DFT results

We ran LDA on CdMgSSe (P4/mmm) and found that its energy of formation is -1.0 eV per atom. When NbRhNi (I4mm) is calculated with PET-OMat-S (machine-learned potential), the energy of formation is -0.3 eV per atom. We ran SCAN on AlAsGa2N2 (P3m1) (remark: doubtful: it includes the strain energy of another functional's geometry) and found that its energy of formation is -0.4 eV per atom. When NbNi2Zn3 (P4/mmm) is calculated with r2SCAN, the energy of formation is -0.2 eV per atom. When C2FHf3 (P-3m1) is calculated with r2SCAN, the energy of formation is -1.4 eV per atom. We ran HSE06 on Ir3Ru (Pmmm) (remark: doubtful: it includes the strain energy of another functional's geometry) and found that its energy of formation is 0.0 eV per atom. When AsMo3P2 (R32) is calculated with LDA, the energy of formation is -0.6 eV per atom. We ran AM05 on Mo4TaTi3 (Pmmm) (remark: doubtful: it includes the strain energy of another functional's geometry) and found that its energy of formation is -0.1 eV per atom. We ran PBEsol on Si5Zr3 (P-62m) and found that its energy of formation is -0.7 eV per atom. When TiSeHI (R3m) is calculated with r²SCAN+D3(BJ), the energy of formation is -0.9 eV per atom. When AsCoS (Pca21) is calculated with r2SCAN, the energy of formation is -0.5 eV per atom. When Pt3Sc2Zn (P-3m1) is calculated with PET-OMat-S (machine-learned potential), the energy of formation is -1.0 eV per atom.